## *CH$_{2}$OH → *HCHO + *H on Al$_{3}$Ti(110) (Al-terminated)
optB88-vdW//rev-vdW-DF2 results
remark: not checked against measurements
reaction energy for separately adsorbed reactants and products: -0.46 eV

## amorphous WO$_{3}$ surface bearing 4.1 OH groups per square nanometer, a model of the native oxide on W metal, reaction Ru(PhEt)(Et-chd) → C16H21Ru* + H* (by C-H scission; Ru(PhEt)(Et-chd) = (1-ethyl-1,4-cyclohexadiene)(ethylbenzene)ruthenium), supercell area of 1.46 nm²
r2SCAN+rVV10 results
remark: not checked against measurements; one patch of a glass that a learned potential made; the path runs on past a lower product
final-state energy with products adsorbed, relative to reactants at infinite separation: 0.08 eV

## 1 ML H(fcc)/Ru(0001), reaction HfCp(NMe2)3 → Hf(NMe2)3* + C5H5* (HfCp(NMe2)3 = (cyclopentadienyl)tris(dimethylamido)hafnium), supercell area of 1.01 nm²
rev-vdW-DF2//r2SCAN+rVV10 results
remark: not checked against measurements
reaction energy with the products still adsorbed and the surface annealed, referenced to the separated reactants: 0.06 eV

## cyclo[C(CH)CHCHCHCH]* + * → cyclo[C(C)CHCHCHCH]* + H* over Ir(211)
r2SCAN+rVV10//rev-vdW-DF2 results
remark: not checked against measurements
reaction energy for separately adsorbed reactants and products: -0.62 eV

## *RhCl3 + *Al → *RhCl2 + *AlCl on Rh(111)
optB88-vdW//rev-vdW-DF2 results
remark: this method puts whole depositions too far uphill
reaction energy for separately adsorbed reactants and products: -0.85 eV

## the reaction AlCpCl* → AlCl* + (Cp)* on Al-terminated θ-CuAl2(001)
optB88-vdW//rev-vdW-DF2 results
remark: this method puts whole depositions too far uphill
reaction energy for separately adsorbed reactants and products: 0.07 eV

## reaction N2H4* → 2 NH2* on Mo(110) precovered with 1.1 PhEt per nm², 1.75 nm² cell, PhEt: ethylbenzene
optB88-vdW//rev-vdW-DF2 results
remark: not checked against measurements
reaction energy for separately adsorbed reactants and products: -2.76 eV

## SiH$_{3}$OH* fragmentation step giving SiH$_{3}$* + OH* on an W(110) slab
rev-vdW-DF2 results
remark: not checked against measurements
reaction energy for separately adsorbed reactants and products: -0.17 eV

## the reaction CH3N(CH3)CH2C(CH3)O* → CH3N(CH3)CHC(CH3)O* + H* on Ni-terminated δ-Ni2Si(100) (axes b < a < c)
rev-vdW-DF2 results
remark: not checked against measurements
reaction energy for separately adsorbed reactants and products: -0.02 eV

## bare TiN(100) surface, reaction SiMe3Cl → SiMe3* + Cl* (SiMe3Cl = chlorotrimethylsilane), supercell area of 1.16 nm²
r2SCAN+rVV10 results
remark: not checked against measurements
final-state energy with products adsorbed, relative to reactants at infinite separation: -0.98 eV

## reaction Ti(N(CH3)2)3(Cp)* → Ti(N(CH3)2)2(Cp)* + N(CH3)2* on Si-terminated C49-TiSi2(021) (axes a < c < b)
rev-vdW-DF2 results
remark: this method puts whole depositions too far uphill
reaction energy for separately adsorbed reactants and products: -1.57 eV

## amorphous SiO2 with 4.1 Si-CH3 per nm², etch step (*O)2Si(CH3)2 + HF(g) + HF(g) → (*O)SiF(CH3)2 + *OH + HF(g) (HF breaking the Si-O back bond, with a second HF as the proton's relay), at the Si that starts bonded to O at 1.64, O at 1.65, C at 1.84 and C at 1.85 Å, whose 1.65 Å bond breaks, 1.45 nm² cell
HSE06-D3(BJ)//r2SCAN+rVV10 results
remark: not checked against measurements; may include the release of crowding strain; one patch of a glass that a learned potential made; one site of one small amorphous model
ΔE (separated reactants → separated products): -0.62 eV
relative energy of the adsorbed product state (separated reactants = 0): -0.78 eV

## the reaction CH2CH* → C2H2* + H* on Cu(111)
optB88-vdW//rev-vdW-DF2 results
remark: not checked against measurements
reaction energy for separately adsorbed reactants and products: 0.13 eV

## (001)-(2×1) surface of Si, clean away from the reaction site, reaction Si2H5* → SiH(SiH3)* + H* (decomposition of an adsorbed fragment; the group's H moves to a surface Si atom that is two bonds from its site, and its Si atom bonds to a surface Si atom that is two bonds from its site) at the two atoms of one dimer (Si-Si2H5 and Si-H), surface supercell of 2.36 nm²
HSE06-D3(BJ)//r2SCAN+rVV10 results
remark: not checked against measurements; a bare dimer is flat rather than buckled in some state; its electronic state is in doubt
reaction energy for forming the product at the most favorable site found: -0.76 eV

## 1 ML H(fcc)/Co(0001), reaction aniline → C6H6N* + H* (by C-H scission), supercell area of 0.84 nm²
r2SCAN+rVV10 results
remark: not checked against measurements
final-state energy with products adsorbed, relative to reactants at infinite separation: 1.45 eV

## formation of adsorbed chlorine and hydrogen atoms from adsorbed HCl on silicon-terminated hexagonal MoSi$_{2}$(10$\bar{1}$1)
optB88-vdW//rev-vdW-DF2 results
remark: not checked against measurements
reaction energy for separately adsorbed reactants and products: -1.52 eV

## amorphous HfO$_{2}$ with 6.7×10¹⁴ OH/cm², reaction [C6H13S]* + HfCl4 → Cl* + [C6H13S]HfCl3 at a full inhibitor layer of hexanethiol (bound by HexSH + OH* → C6H13S* + H2O; 4.2 per nm²), less one molecule per cell,, supercell area of 1.19 nm²
r2SCAN+rVV10 results
remark: not checked against measurements; in the adsorbed product the ligand only bridges to the surface; one patch of a glass that a learned potential made
final-state energy with products adsorbed, relative to reactants at infinite separation: -1.24 eV